Simulation summary

Task: estimate the rev-vdW-DF2 result for TiWSiGe3 (space group C2) (remark: doubtful: it includes the strain energy of another functional's geometry).
Answer: formation energy -0.1 eV/atom

Task: estimate the HSE06 result for MgYNi4 (space group F-43m).
Answer: formation energy -0.3 eV/atom

Q: What does PBEsol give for HfTi2O6 (space group C2) (remark: doubtful: two programs disagree under PBEsol)?
A: The formation energy is -3.2 eV/atom.

Q: What does AM05 give for CuW7 (space group C2/m) (remark: doubtful: it includes the strain energy of another functional's geometry)?
A: The formation energy is 0.2 eV/atom.

Q: What does AM05 give for Cs5H4F (space group R-3m) (remark: doubtful: it includes the strain energy of another functional's geometry)?
A: The formation energy is -0.6 eV/atom.

Q: What does PET-OMAD-S (machine-learned potential) give for TlNaSe2 (space group P-6m2)?
A: The formation energy is -0.5 eV/atom.

Q: What does MS2 give for MgPd2Sb (space group Fm-3m)?
A: The formation energy is -0.6 eV/atom.

Q: What does LAK give for Ta2W3Mo4 (space group P-3m1) (remark: doubtful: it includes the strain energy of another functional's geometry)?
A: The formation energy is -0.1 eV/atom.

Q: What does SCAN give for ordered ScCuGe0.5Sn0.5 (space group P3m1)?
A: The formation energy is -0.7 eV/atom.

Q: What does SCAN+rVV10 give for Ga4CO4 (space group I-4)?
A: The formation energy is -1.5 eV/atom.

Task: estimate the vdW-DF3-opt2 result for Nb3C2 (space group P-3m1).
Answer: formation energy -0.6 eV/atom

Q: What does PBEsol give for SnPdBaSi2 (space group I4mm)?
A: The formation energy is -0.6 eV/atom.

Q: What does HSE06 give for NiCaOS (space group Cmc21) (remark: doubtful: it relaxed to a cell whose proportions differ from the given one's by over 8%)?
A: The formation energy is -1.5 eV/atom.

Q: What does optB88-vdW give for foordite tin niobate (remark: doubtful: it includes the strain energy of another functional's geometry)?
A: The formation energy is -2.7 eV/atom.

Q: What does HSE06 give for In4AlBi5 (space group I-4) (remark: doubtful: it includes the strain energy of another functional's geometry)?
A: The formation energy is -0.1 eV/atom.

Task: estimate the MACE-MPA-0 (machine-learned potential) result for Al3Co4Si (space group P4/mmm).
Answer: formation energy -0.6 eV/atom